formula  functional  shortest bond from adsorbate O to surface W [Å]
O adatom on W(110)  rev-vdW-DF2  2.05